We ran PBE0@PBE on ZnO (F-43m) and found that its calculated smallest direct gap is 3.213 eV. In experiments on it, the band gap is 3.27 eV (zinc blende).